First-principles data

La-Ir-Sn compound LaIrSn (space group P-62m), (10-10)-oriented surface, t<sub>film</sub> = 19.3 Å
functional: MACE-MPA-0 (machine-learned potential)
surface energy per unit area: 1.02 J/m²

Y3PtZn2 (space group P-3m1), (10-10) surface, 8.5 Å film
functional: DFT (PBEsol)
surface energy per unit area: 1.26 J/m²

CaPdIn2 (space group Cmcm), (001) surface, 3.9 Å film
functional: DFT (PBEsol)
surface energy per unit area: 1.17 J/m²

2H-Au (11-20), t<sub>film</sub> = 8.6 Å
functional: PET-OMat-S (machine-learned potential)
surface energy per unit area: 0.82 J/m²
experiment: Au (fcc, Fm-3m): mean surface energy = 1.4 J/m²

Sc-Pd-Ag compound Sc<sub>2</sub>Pd<sub>2</sub>Ag (space group P4/mbm), (1 0 0)-oriented surface, t<sub>film</sub> = 7.3 Å
functional: hybrid DFT (HSE06)
remark: doubtful: it includes the strain energy of another functional's geometry
surface energy per unit area: 1.45 J/m²

Nb-Mn-Ru compound Nb<sub>6</sub>Mn<sub>5</sub>Ru (space group Immm), (0 0 1)-oriented surface, t<sub>film</sub> = 19.4 Å
functional: DFT-LDA
remark: doubtful: it includes the strain energy of another functional's geometry
surface energy per unit area: 2.90 J/m²

Pd<sub>8</sub>Ga<sub>2</sub>Ge (palladium gallium germanide) (space group Immm), (0 1 0)-oriented surface, t<sub>film</sub> = 10.5 Å
functional: r²SCAN+SOC
remark: doubtful: it includes the strain energy of another functional's geometry
surface energy per unit area: 1.40 J/m²

CaNiAgGe (calcium nickel silver germanide) (space group P4/nmm), (1 0 0)-oriented surface, t<sub>film</sub> = 7.9 Å
functional: hybrid DFT (HSE06)
remark: doubtful: it includes the strain energy of another functional's geometry
surface energy per unit area: 0.74 J/m²